compound  space group  system  method  CBM depth below vacuum [eV]
barium palladium sulfide (BaPdS₂)  Cmcm, no. 63  (110) surface, Ba-terminated, with S beneath, from the bulk band edges  HSE06  2.90